When the Hf-V-Ni compound Hf2V3Ni (R-3m) is calculated with vdW-DF2, the density of states within about 0.2 eV of the Fermi level is 1.062 states/eV per atom.